1. tetragonal Pb2ScNbO6 (lead scandium niobate) [P4/mmm]: PBE volume 14 Å³ per atom
2. InAlAsN [Pmm2]: PET-OMAD-S (machine-learned potential) (remark: doubtful: it relaxed to a cell whose proportions differ from the given one's by over 8%) volume 18 Å³ per atom